When an O atom (bonded to 4 In; 3.34 Å from the defect) at an O vacancy with one H 2.3 Å away (charge -1; as H on metal; the missing O was bonded to 1 In and 2 Zn; the metals nearest to the vacant site are Zn at 1.5 Å, Zn at 1.6 Å, In at 1.8 Å, In at 3.0 Å and In at 3.7 Å) in amorphous indium-zinc oxide (5:1 In:Zn) is calculated with r2SCAN meta-GGA (remark: not checked against measurements; a learned potential made the glass; it may ionize in a larger cell; metals trap two of the electrons, and in HSE06 such forms are almost never as stable as charge +1; without the cell's charged background, about 0.2 eV higher per unit of positive charge; with the core hole its sign may differ), the O 1s XPS binding energy shift (initial-state approximation) referenced to the mean of all O sites in the defect-free film is -0.05 eV and the initial-state O 1s core-level shift (CLS) from the same atom's binding energy in the pristine structure is -0.02 eV.
We ran r2SCAN meta-GGA on an O atom (bonded to 1 Ga and 2 Zn; 3.79 Å from the defect) at an O vacancy holding two H (charge 0; as two H on metals; the missing O was bonded to 3 Ga; nearest metals Ga at 1.8 Å, Ga at 2.1 Å, Ga at 2.2 Å, Zn at 3.4 Å and Ga at 3.5 Å) in amorphous gallium-zinc oxide (2:1 Ga:Zn) (remark: not checked against measurements; a learned potential made the glass; with the core hole its sign may differ) and found that its O 1s XPS binding energy shift (initial-state approximation) referenced to the mean of all O sites in the defect-free film is -0.37 eV and its initial-state O 1s core-level shift (CLS) from the same atom's binding energy in the pristine structure is 0.06 eV.
We ran r2SCAN meta-GGA on an O atom (bonded to 1 In and 2 Ga; 3.01 Å from the defect) at interstitial H (charge +1; as a hydroxyl; nearest metals Ga at 2.4 Å, In at 2.6 Å, Ga at 2.9 Å, In at 2.9 Å and In at 3.1 Å) in amorphous In-Ga oxide (In:Ga = 2:1) (remark: not checked against measurements; a learned potential made the glass; without the cell's charged background, about 0.2 eV higher per unit of positive charge; with the core hole its sign may differ) and found that its O 1s XPS binding energy shift (initial-state approximation) referenced to the mean of all O sites in the defect-free film is 0.28 eV and its initial-state O 1s core-level shift (CLS) from the same atom's binding energy in the pristine structure is 0.10 eV.
When an O atom (bonded to 3 In and 1 Ga; 3.73 Å from the defect) at an O vacancy (charge +2; the missing O was bonded to 2 In and 2 Ga; nearest metals In at 2.0 Å, Ga at 2.3 Å, Ga at 2.4 Å, In at 2.5 Å and In at 3.5 Å) in amorphous indium-gallium oxide (1:2 In:Ga) is calculated with r2SCAN meta-GGA (remark: not checked against measurements; a learned potential made the glass; without the cell's charged background, about 0.2 eV higher per unit of positive charge; with the core hole its sign may differ), the O 1s XPS binding energy shift (initial-state approximation) referenced to the mean of all O sites in the defect-free film is -0.18 eV and the initial-state O 1s core-level shift (CLS) from the same atom's binding energy in the pristine structure is 0.05 eV.